Simulation summary

At the GGA-PBEsol level, TiCuAl4 (space group No. 156) shows an in-plane ρλ product of 9.238 10⁻¹⁶ Ω m², a ρλ along the c-axis of 11.59 10⁻¹⁶ Ω m², a Hill-averaged Poisson ratio of 0.342, a speed of sound (longitudinal, polycrystalline) of 6.003 km/s, a v_t (polycrystal) of 2.939 km/s and a θ_D from elastic constants of 395.4 K. According to r²SCAN, fluorite-type PtGa2 (space group Fm-3m) (+1% uniaxial strain along [001]) has an in-plane ρλ product of 8.254 10⁻¹⁶ Ω m², a ρλ along the c-axis of 7.810 10⁻¹⁶ Ω m², a strain energy E_s of 0.173 meV atom⁻¹ and a uniaxial stress (tension positive) of 0.366 GPa. At the GGA-PBEsol level, AlHfZn (space group I4mm) (on the lattice of MgHfZn) shows an in-plane ρλ product of 11.16 10⁻¹⁶ Ω m² and a ρλ along the c-axis of 13.99 10⁻¹⁶ Ω m². According to GGA-PBEsol, bcc K ((001) biaxial strain, ε_∥ = +2%, ε_⊥ = 0) has an in-plane ρλ product of 22.34 10⁻¹⁶ Ω m², a ρλ along the c-axis of 22.41 10⁻¹⁶ Ω m², a strain energy E_s of 1.396 meV atom⁻¹ and an average in-plane stress (σ_xx + σ_yy)/2 (tensile > 0) of 0.145 GPa. According to r²SCAN, Ir2Au (space group No. 139) (in the Ir2Pt lattice) has an in-plane ρλ product of 6.417 10⁻¹⁶ Ω m² and a ρλ along the c-axis of 6.651 10⁻¹⁶ Ω m². At the GGA-PBEsol level, RuPt2CuAl2 (space group No. 115) shows an in-plane ρλ product of 16.54 10⁻¹⁶ Ω m², a ρλ along the c-axis of 36.54 10⁻¹⁶ Ω m², a Hill-averaged Poisson ratio of 0.428, a speed of sound (longitudinal, polycrystalline) of 4.404 km/s, a v_t (polycrystal) of 1.559 km/s and a θ_D from elastic constants of 207.4 K. According to GGA-PBEsol, Hf2Ru3Ni (space group No. 166) has an in-plane ρλ product of 9.147 10⁻¹⁶ Ω m², a ρλ along the c-axis of 10.74 10⁻¹⁶ Ω m², a Hill-averaged Poisson ratio of 0.359, a speed of sound (longitudinal, polycrystalline) of 5.048 km/s, a v_t (polycrystal) of 2.370 km/s and a θ_D from elastic constants of 320.5 K. At the r²SCAN level, MgIrZn2 (space group No. 119) shows an in-plane ρλ product of 12.28 10⁻¹⁶ Ω m² and a ρλ along the c-axis of 11.12 10⁻¹⁶ Ω m². At the GGA-PBEsol level, AgLaPt (space group P4/nmm) shows an in-plane ρλ product of 16.12 10⁻¹⁶ Ω m², a ρλ along the c-axis of 16.63 10⁻¹⁶ Ω m², a Hill-averaged Poisson ratio of 0.331, a speed of sound (longitudinal, polycrystalline) of 3.656 km/s, a v_t (polycrystal) of 1.838 km/s and a θ_D from elastic constants of 219.5 K. At the r²SCAN level, BaAsSi (space group No. 187) shows an in-plane ρλ product of 13.36 10⁻¹⁶ Ω m² and a ρλ along the c-axis of 38.73 10⁻¹⁶ Ω m². According to GGA-PBEsol, SrAu2GaSn (space group I-4m2) has an in-plane ρλ product of 10.53 10⁻¹⁶ Ω m², a ρλ along the c-axis of 20.67 10⁻¹⁶ Ω m², a Hill-averaged Poisson ratio of 0.373, a speed of sound (longitudinal, polycrystalline) of 3.212 km/s, a v_t (polycrystal) of 1.447 km/s and a θ_D from elastic constants of 170.9 K. At the r2SCAN+D3(BJ) level, V2Al (space group No. 139) shows an in-plane ρλ product of 7.604 10⁻¹⁶ Ω m² and a ρλ along the c-axis of 42.03 10⁻¹⁶ Ω m².